DFT results

formula, symmetry, system, functional, result, expt.
ScCu3Se3, R-3, +1.5% biaxial strain in the (0001) plane, r²SCAN, atomic volume 18.9 Å3/atom, -
tetragonal magnesium aluminum hafnium oxide (MgAl2HfO6), P4/mmm, -, r2SCAN+rVV10, C13 126.8 GPa; C33 402.3 GPa; C44 113.2 GPa; Poisson's ratio from the Hill-averaged bulk and shear moduli 0.253; v_L (polycrystal) 8.029 km s⁻¹; transverse sound velocity v_t of the polycrystalline aggregate 4.617 km s⁻¹, -
NaBaZrBiO6, P42/mmc, -, r²SCAN, ΔE_f -2.44 eV per atom, -
Ta2NbN3, P63/mmc, -, PET-OMat-S (machine-learned potential), C44 209.9 GPa, -
rutile titanium dioxide, P4_2/mnm, "(001) biaxial strain, ε = -2%", GGA-PBEsol, "lowest ω_opt(Γ) (< 0 if imaginary) 87.14 cm-1; average ε_∞ 8.051; n_avg (long-wavelength limit, mean over directions) 2.837", "unstrained TiO2 (rutile, P42/mnm): electronic permittivity 7.37 (weighted mean over directions), refractive index 2.7 (in air)"
AuCu3-type YSn3, -, -, r²SCAN, Fermi-surface average of v_F 7.611 10⁵ m/s; Voigt–Reuss–Hill shear modulus 18.93 GPa; E_VRH 51.63 GPa; C11 76.58 GPa; C12 56.30 GPa; C44 28.73 GPa, -
monoclinic ordered Ge1.5Si1.5N4, Cc, -, GGA-PBE, electron effective mass m* 0.37 m_e, -
orthorhombic ordered In0.5Ga0.5As0.5Sb0.5, Pmm2, -, GGA-PBEsol, Voigt–Reuss–Hill shear modulus 27.62 GPa; E_VRH 70.60 GPa, -